First-principles data

We ran r²SCAN on Mg on the Ti site at the (011) twin boundary in C54 TiSi2 (most stable site, one solute atom per 1.13 nm², with a the shortest axis and c the longest) and found that its shortest Mg-Si distance from the solute is 2.74 Å, its shortest Mg-Ti distance from the solute is 3.09 Å, its Bader charge of the Mg solute is 1.62 e and its Voronoi volume of the Mg solute is 16.5 Å³.